Calculated properties

PBEsol predicts that Zn4AuCuPt2La2 (P2_1/m) (periodic 2/2 multilayer) has an electronic DOS in a window of about ±0.4 eV centered on the Fermi energy of 0.543 states/eV per atom.